Calculated properties

Compound	Symmetry	System	Theory	Remark	Result
amorphous Al2O3 with 7.2 OH per nm²	-	bis(tert-butylimido)bis(dimethylamido)molybdenum adsorbed on a full inhibitor layer of bis(dimethylamino)dimethylsilane (bound by SiMe2(NMe2)2 + H* → SiC4H12N* + C2H7N; 1.8 per nm²), less one molecule per cell,, 1.11 nm² cell	transition-state theory on ωB97M-V//r2SCAN+rVV10	not checked against measurements; crowded by its periodic images; it binds more strongly between the inhibitors; one patch of a glass that a learned potential made; rates may be too high at low temperature; the slab has a lower form; with estimated vibrations	Arrhenius activation energy for molecular desorption (250 °C) 1.29 eV; common logarithm of k_des in s⁻¹ for the molecularly adsorbed species leaving intact at 150 °C 4.3; common logarithm of k_des in s⁻¹ for the molecularly adsorbed species leaving intact at 250 °C 7.3; common logarithm of k_des in s⁻¹ for the molecularly adsorbed species leaving intact at 350 °C 9.2
W (110), bare	-	reaction HfCp2Me2 → Hf(C5H5)2Me* + Me* (HfCp2Me2 = bis(cyclopentadienyl)dimethylhafnium) at a full inhibitor layer of bis(dimethylamino)dimethylsilane (bound by SiMe2(NMe2)2 → SiC4H12N* + C2H6N*; 1.3 per nm²), less one molecule per cell,, 10 Pa gas pressure, 1.48 nm² cell	transition-state theory on rev-vdW-DF2//r2SCAN+rVV10	not checked against measurements; the product can fall back, so it assumes a further step that takes 1 s; with estimated vibrations	log10 of the net rate per site in s⁻¹ at 150 °C, ignoring competing reactions -6.2; log10 of the net rate per site in s⁻¹ at 250 °C, ignoring competing reactions -5.1; log10 of the net rate per site in s⁻¹ at 350 °C, ignoring competing reactions -6.4
Re(0001) with 1.0 Cl per nm² on its terrace	-	etch step *ReCl3 + *Cl → ReCl4(g) (the Re is an adatom, and takes Cl from the terrace), 1.05 nm² cell	transition-state theory on r2SCAN+rVV10	not checked against measurements; a higher saddle may lie on the way; the products lie above the transition state	log10 of the first-order rate constant k (s⁻¹) for crossing the barrier at 25 °C -0.6; log10 of the first-order rate constant k (s⁻¹) for crossing the barrier at 250 °C 5.2; log10 of the first-order rate constant k (s⁻¹) for crossing the barrier at 600 °C 8.4
low-density a-InGaZnO₄ (ρ = 5.24 g/cm³)	-	O atom (bonded to 2 In and 2 Ga; 2.77 Å from the defect) at an O vacancy holding one H (charge -1; as H on metal; the missing O was bonded to 2 Ga and 1 Zn; nearest metals Ga at 2.0 Å, Ga at 2.2 Å, In at 2.6 Å, Zn at 2.6 Å and Ga at 3.3 Å)	r²SCAN	such values missed their lab check; a learned potential made the glass; it may ionize in a larger cell; metals trap two of the electrons, and in HSE06 such forms are almost never as stable as charge +1	C_Q (e²qQ/h) of ¹⁷O 2.37 MHz; asymmetry parameter η of the electric field gradient tensor 0.48
V_O+2H complex in a-InGaO (In:Ga = 1:2)	-	averaged across sites, EF at the CBM, relative to half the O₂ and half the H₂ energies	HSE06 (relaxed in HSE06)	a learned potential made the glass; not checked against measurements	energy required to form the defect in charge state +2 3.17 eV; energy required to form the defect in charge state 0 3.89 eV
m-ZrO₂ (1̄01) slab in vacuum (P21/c, 8 cation layers)	-	εxx = εyy = -1.5%, clean slab	LDA on r2SCAN+rVV10 geometries	not checked against measurements	surface energy σ (mean of both faces, relative to the equally strained crystal) 1.6 J/m²; formation energy from unstrained monoclinic (P21/c) bulk 431.2 meV per cation; energy of the equally strained parent crystal relative to the unstrained bulk monoclinic (P21/c) phase -7.0 meV per cation; magnitude of the vacuum-level offset between the two faces 0.00 eV
TiN	Fm3̄m	close-packed B-type step (triangular microfacet) on the N-terminated (111) surface, one-layer step without reconstruction, taken from a (331) vicinal with 6.0 Å terraces, most stable PBEsol edge at the centre of the chemical potential window, lowest coordination at N (CN 3), 0.67 fewer N per period along the step than bulk and terraces account for	r2SCAN+rVV10 on rescaled PBEsol geometries	such dipoles came out smaller than the few measured ones	step dipole per period along the edge (positive values lower the work function) 1.544 D
amorphous SiO₂ with a surface OH density of 4.1 nm⁻²	-	Si atom (in a molecule with no bond to the surface; bonded to 2 H and 2 N) of intact adsorbed SiH2(NEt2)2, at a coverage of 0.69/nm²	r2SCAN on r2SCAN+rVV10 geometries	one small patch, and a learned potential made the glass; the surface is metastable, as it has a lower form	Bader effective charge of silicon in the ground state 2.86 e; QTAIM charge of Si in the presence of the core hole, including the hole's charge 2.40 e; adsorbate Bader electron gain in the core-hole state (overstates charge transfer) 0.09